Simulation summary

Compound	Symmetry	Method	Harmonic average of the effective mass of holes over crystal directions [m_e]
monoclinic CrMo$_3$O$_{12}$ (chromium molybdenum oxide)	Pm	rev-vdW-DF2	1.798